Calculated properties

DFT-HSE06 predicts that interstitial aluminum in o-hafnium dioxide [Pca2_1] (remark: further charges may be stable) has a transition level (3+/1+) above Ev of 4.67 eV, a transition level (3+/1+) below Ec of 1.42 eV, a transition level (1+/1-) above Ev of 5.03 eV and a transition level (1+/1-) below Ec of 1.06 eV.
r2SCAN with HSE06 band edges predicts that a tellurium-on-germanium antisite defect in monoclinic Ge(TeO3)2 [P2_1/c] (remark: further charges may be stable) has a transition level (2+/0) above Ev of 2.75 eV and a transition level (2+/0) below Ec of 2.63 eV.
DFT-HSE06 gives a defect pair of an oxygen-on-phosphorus substitution and interstitial hydrogen in ZB indium(III) phosphide (remark: O_P–H_i(0) has rearranged away from the named sites) a transition level (2+/0) above Ev of 0.80 eV and a transition level (2+/0) below Ec of 0.55 eV.
r2SCAN+rVV10 with HSE06 band edges predicts that a missing selenium atom in orthorhombic Ag3NbSe2S2 [Cmm2] has an acceptor level (0/1-) above Ev of 2.08 eV and an acceptor level (0/1-) below Ec of 0.20 eV.